Computed values

an extra La atom in amorphous Al2O3, charge +1, mean over cells' lowest sites by r2SCAN meta-GGA (remark: this method missed its lab check; a learned potential made the glass; charge or spin leaves the guest in some cells) -> distance from La to its nearest neighbor 2.28 angstrom
bilayer of α-In2Se3-type Ga2S3 (fourfold side up) on α-In2Se3-type Ga2S3 (fourfold side down) sliding from AbBcA BaCcB to AbBcA CbAaC stacking, atomic planes listed from the bottom, A/B/C for anions and a/b/c for cations by DFT-LDA (remark: the same calculation in r2SCAN+rVV10 missed its lab check) -> Frenkel–Kontorova width of a shear-type domain wall 4.06 nm
F adatom on clean GaSb(110), adsorbate surface density 0.63 × 10¹⁸ m⁻² by r²SCAN+rVV10 (remark: this method missed its lab check; a self-trapped state could be lower; the gap nearly closes, so it's sensitive to the cell and method) -> adsorption energy E_ads (negative = exothermic) -4.02 eV, E_ad referenced to 0.5 F2 -3.16 eV
TiSi (titanium monosilicide) (space group No. 62), Ti on Si's site paired with interstitial Si, most stable configuration found by RPBE + dilute-defect thermodynamics (remark: not checked against measurements) -> effective formation energy at 300 °C in the stoichiometric crystal 5.52 eV, effective formation energy at 300 °C with 0.2 at.% excess Si 7.15 eV, effective formation energy at 300 °C with 0.2 at.% excess Ti 3.94 eV
two-atom system of uncharged Mg and Hf in free space, lowest state found, φ defined by V(r) = (Z_1Z_2e²/4πε_0r)φ(r) by scalar-relativistic r²SCAN (remark: not checked against measurements; lacks spin-orbit coupling, which matters here) -> screening function of the repulsive pair potential at 2.6 Å -2.57e-05, screening function of the repulsive pair potential at 2.8 Å -8.22e-05
H interstitial in amorphous In-Ga-Zn-O (In:Ga:Zn = 2:1:2), site-averaged value by r2SCAN meta-GGA (remark: a learned potential made the glass; not checked against measurements; the RPA puts such levels lower in energy; some of its traps are shallow in r2SCAN, and may ionise in a larger cell) -> E_c − ε(-1/+1) -0.96 eV, (+1/-1) charge transition level below the conduction band minimum, after any downhill hop in each charge state -0.97 eV
gas-phase reaction SnCl3(NSi2H6) → SnCl3 + NSi2H6, NSi2H6: disilylamido by a collision-limit estimate on ωB97M-V//PBE0-D3(BJ) (remark: not checked against measurements) -> log10 k_∞ (s⁻¹), upper bound, 200 °C -16.0, log10 k_∞ (s⁻¹), upper bound, 300 °C -9.8, log10 k_∞ (s⁻¹), upper bound, 400 °C -5.4
gas-phase dissociative ionization e⁻ + GeMe(NH2)3 → Ge(NH2)3⁺ + CH3 + 2 e⁻ by PBE0-D3(BJ)//ωB97X-D3(BJ) (remark: not checked against measurements) -> thermochemical threshold E_th(0 K) 9.28 eV
TaN (tantalum nitride) (space group No. 187), randomly placed Al atoms on Ta sites, concentration 12% on the tantalum sublattice, 5.9 per 100 sites overall by r²SCAN on PBEsol geometries -> N(E_F) 0.24 states/(eV atom)
gas-phase TaCl3Br2 fragmenting into TaCl2Br2 and atomic chlorine by r²SCAN-D4//ωB97X-D3(BJ) (remark: not checked against measurements) -> dissociation energy at 0 K 3.73 eV
SiF4 on clean Ir(111), associative (non-dissociative) adsorption at 0.98 nm⁻² by rev-vdW-DF2 (remark: the same calculation in r2SCAN+rVV10 missed its lab check) -> adsorption energy E_ads (negative = exothermic) -0.21 eV
the reaction Co(CH2CHCH2)(CO)3* → Co(CO)3* + CH2CHCH2* on Al/Co-terminated CoAl(110) by r²SCAN+rVV10//rev-vdW-DF2 (remark: this method puts whole depositions too far uphill; the slab's lower magnetic state isn't used) -> reaction energy for separately adsorbed reactants and products -3.22 eV
rearranged m-HfO2(001) slab with HF adsorbed on the bare surface at an areal density of 11.4 nm⁻², reaction HF(g) → HF(surface, split or whole), surface area of 1.05 nm² per cell by RPBE//r²SCAN+rVV10 (remark: not checked against measurements; a rebuilt layer, which a real surface needn't reach) -> coverage-averaged reaction energy, 0 → this coverage -1.02 eV, ΔE_r averaged over the coverage interval starting at 8.5 nm⁻² and ending at this coverage -0.53 eV
Al(111) surface, no adsorbates or surface termination groups, reaction SiMe3* → SiMe2* + Me* (further dissociation; following SiMe3(NMe2) → SiMe3* + NMe2*; the grafted Si is bonded to one Al of the surface), A = 1.10 nm² per surface cell by transition-state theory on rev-vdW-DF2//r²SCAN+rVV10 (remark: not checked against measurements) -> log10 of the rate coefficient in s⁻¹ for crossing the barrier from the path's starting point at 100 °C -2.7, log10 of the rate coefficient in s⁻¹ for crossing the barrier from the path's starting point at 200 °C 0.5, log10 of the rate coefficient in s⁻¹ for crossing the barrier from the path's starting point at 300 °C 2.7, log10 of the rate coefficient in s⁻¹ for crossing the barrier from the path's starting point at 400 °C 4.2
aqueous hydrolysis of the Si-N bond of Si(OH)3-NHSiH3 (Si3N4 cluster model) assisted by ethylenediamine (EDA), 3 added explicit waters, c(etchant) = 1 mol/L, along the associative path by ωB97M-V/SMD//B3LYP-D4 (remark: this method missed its lab check) -> ΔE_elec of the product complex vs. separated reactants -80.5 kJ mol⁻¹
SiH(NMe2)3 adsorbed on bare Co(0001), associative (non-dissociative) adsorption at 1.19 nm⁻² by vdW-DF2 (remark: at best metastable, as a reacted form is lower in r2SCAN+rVV10) -> closest bonding distance of adsorbate H to surface Co 1.87 angstrom